Simulation summary

La₄SbSe₃ (I4/mmm), lead-for-antimony substitution, on 1 of 5 sublattice sites by r2SCAN meta-GGA → density of electronic states g(E) within roughly 0.4 eV on either side of the Fermi level 0.544 states/eV per atom
Al₆Pd₅ (C2/m), zinc-for-aluminum substitution (12-fold site), on 1 of 30 sublattice sites by HSE06 hybrid DFT → density of electronic states g(E) within roughly 0.4 eV on either side of the Fermi level 0.265 states/eV per atom
CuRhTi (I4mm), neutral oxygen in an interstitial position, simulation box of 27 atoms by HSE06 hybrid DFT → density of electronic states g(E) within roughly 0.4 eV on either side of the Fermi level 0.354 states/eV per atom
Sc3SiC (Pm-3m) by HISS → density of electronic states g(E) within roughly 0.4 eV on either side of the Fermi level 0.371 states/eV per atom
SnCdGePAs (P1) by optPBE-vdW → density of electronic states g(E) within roughly 0.4 eV on either side of the Fermi level 0.119 states/eV per atom
TcSi (P213), Al substituting for Si, 1 in 16 by GGA-PBEsol → density of electronic states g(E) within roughly 0.4 eV on either side of the Fermi level 0.689 states/eV per atom
Ni₂Pd₃CoFe₆ (P4mm), copper-for-palladium substitution (site 3 of 3), dopant: Cu, 8.33% by r2SCAN meta-GGA → density of electronic states g(E) within roughly 0.4 eV on either side of the Fermi level 0.661 states/eV per atom, spin polarization around the Fermi energy -61.09 %, net spin magnetisation per cell 89.94 μB, maximum site-projected spin moment 3.212 μB
Mn3CoSi4 (R3), Ni substituting for Co, 1 in 4 by GGA-PBEsol → density of electronic states g(E) within roughly 0.4 eV on either side of the Fermi level 0.796 states/eV per atom, spin polarization around the Fermi energy -2.72 %, net spin magnetisation per cell 5.837 μB, maximum site-projected spin moment 0.552 μB
Ni₆VSi (P4/mmm) by TM (remark: doubtful: the average over energy may be far from the value at the Fermi level itself, and can even change the other way) → density of electronic states g(E) within roughly 0.4 eV on either side of the Fermi level 0.846 states/eV per atom
YB₂C (Pbam) by GGA-PBEsol → density of electronic states g(E) within roughly 0.4 eV on either side of the Fermi level 0.205 states/eV per atom
Bi₂In₅Te (Fmm2), neutral indium-site vacancy (next to 4 In and 1 Te), simulation box of 32 atoms by BEEF-vdW → density of electronic states g(E) within roughly 0.4 eV on either side of the Fermi level 0.432 states/eV per atom
BiSn₂Pd₉ (P4/mmm), neutral tin-site vacancy, simulation box of 24 atoms by HSE06 hybrid DFT → density of electronic states g(E) within roughly 0.4 eV on either side of the Fermi level 0.361 states/eV per atom
ZrMg₃ (P4/mmm) by HSE06 hybrid DFT → density of electronic states g(E) within roughly 0.4 eV on either side of the Fermi level 0.501 states/eV per atom
Sn₄AsTe₂S (P2/m), neutral sulfur on the tellurium site (site 1 of 2), simulation box of 32 atoms by r2SCAN+rVV10 → density of electronic states g(E) within roughly 0.4 eV on either side of the Fermi level 0.346 states/eV per atom
Ba₄As (I4/m), neutral arsenic-site vacancy, simulation box of 25 atoms by HSEsol → density of electronic states g(E) within roughly 0.4 eV on either side of the Fermi level 0.915 states/eV per atom
Nb₅SrO₈ (P4/m), neutral oxygen-site vacancy (site 1 of 2), simulation box of 28 atoms by GGA-PBEsol → density of electronic states g(E) within roughly 0.4 eV on either side of the Fermi level 0.283 states/eV per atom
NiHf₄Si (P4/mcc), neutral hafnium on the nickel site, simulation box of 24 atoms by GGA-PBEsol → density of electronic states g(E) within roughly 0.4 eV on either side of the Fermi level 0.915 states/eV per atom
Sn₄In₂CuAu (P3m1), neutral indium on the tin site (next to 3 Cu), simulation box of 32 atoms by HSE06 hybrid DFT → density of electronic states g(E) within roughly 0.4 eV on either side of the Fermi level 0.396 states/eV per atom
LaAg3Al2 (P6/mmm) by r2SCAN-L → density of electronic states g(E) within roughly 0.4 eV on either side of the Fermi level 0.589 states/eV per atom
BiRhS₂ (R3̄m) by r2SCAN+SOC → density of electronic states g(E) within roughly 0.4 eV on either side of the Fermi level 0.245 states/eV per atom
Rh₁₂Mn₂WCr (I4/mmm) by r2SCAN meta-GGA → density of electronic states g(E) within roughly 0.4 eV on either side of the Fermi level 0.965 states/eV per atom, spin polarization around the Fermi energy 24.91 %, maximum site-projected spin moment 3.820 μB, mixing enthalpy with respect to P4/mmm CrMnRh₆ and P4/mmm WMnRh₆ 1.176 meV per atom
PtIr₉W₂ (P4/mmm), neutral iridium-site vacancy (site 4 of 4), simulation box of 48 atoms by GGA-PBEsol → density of electronic states g(E) within roughly 0.4 eV on either side of the Fermi level 0.697 states/eV per atom
Pt₂Rh (I4/mmm), neutral hydrogen in an interstitial position, simulation box of 27 atoms by TM → density of electronic states g(E) within roughly 0.4 eV on either side of the Fermi level 1.538 states/eV per atom
PdTi₅ (P4/mmm) by r2SCAN+SOC → density of electronic states g(E) within roughly 0.4 eV on either side of the Fermi level 1.195 states/eV per atom